DFT results

| formula | space group | system | functional | result |
|---|---|---|---|---|
| RhCoZnSn | F-43m | (110) surface, 6.4 Å film | PBEsol+DMFT | maximum long-time d-shell magnetic moment in the paramagnetic phase 0.723 μ_B; max. d-shell μ_inst 1.482 μ_B; m*/m_band 1.930 |
| zinc rhenium oxide (ZnRe2O8) | P-3m1 | ultrathin sheet, 1 monolayer | rev-vdW-DF2 | heat of formation -1.58 eV per atom |
| MgZrNi2Bi2 | I-42d | (110) surface, 6.6 Å film | DFT (r2SCAN) | workfunction 3.97 eV |
| bismuth indium fluoride (BiInF6) | R-3 | (11-20)-oriented surface, 11.7 Å thin film | DFT (r2SCAN) | EA 4.12 eV |
| Hf8C2N3 | C2/m | neutral hafnium vacancy defect (next to 2 C and 2 N), 26 atoms per supercell | DFT (r2SCAN) | average outward relaxation of the first-neighbor shell around the defect 0.048 angstrom; displacement d_max of the most displaced host atom 0.100 angstrom |
| strontium magnesium gold germanide (SrMgAu2Ge2) | P-3m1 | (11-20)-oriented surface, 6.6 Å thin film | r²SCAN+SOC | electronic DOS in a window of about ±0.2 eV centered on the Fermi energy 0.480 states/eV per atom |
| scandium nickel germanide (ScNi9Ge2) | P4/mmm | tin-for-germanium substitution, 1 in every 8 substituted | DFT (PBEsol) | substitutional energy 0.60 eV |
| VMoIr6 | P-6m2 | Cu substituting for Ir (site 2 of 2), 5.56% Cu | r²SCAN+SOC | electronic DOS in a window of about ±0.4 eV centered on the Fermi energy 0.566 states/eV per atom |